Crystal & Symmetry & Method & Result \\
\hline
Ag2ScAlO4 & P2/m & r2SCAN & bulk modulus K 152 GPa \\
Sc$_{3}$VO & #123 & r2SCAN & D$_{calc}$ 3.81 g/cc; formation energy with respect to competing phases 66 meV per atom; E$_{coh}$ per atom 5.14 eV/atom; N(E$_{F}$) 0.50 per eV per atom \\
Ni$_{2}$FeAlV$_{2}$O$_{8}$ & #12 & r2SCAN+U & formation energy with respect to competing phases 75 meV per atom \\
FeTe2 & Pa-3 & r2SCAN+rVV10 & largest local moment 3.00 μ_B; μ_0M_s 0.00 T; spin polarization ratio at the Fermi energy (absolute value) 0.00 %; E(lowest non-FM order) − E(FM) -32 meV per magnetic atom \\
IrVO$_{3}$ & #162 & r2SCAN+U & N(E$_{F}$) 0.32 per eV per atom \\
Ga3O4 & P21/c & r2SCAN & formation energy per atom -1.89 eV/atom \\
Ba$_{3}$RuO$_{6}$ & #14 & r2SCAN & largest local moment 1.05 μ_B; μ_0M_s 0.00 T; E(lowest non-FM order) − E(FM) -1 meV per magnetic atom \\
Sr$_{4}$TaP & #216 & r2SCAN & average volume per atom 35.3 Å^3/atom \\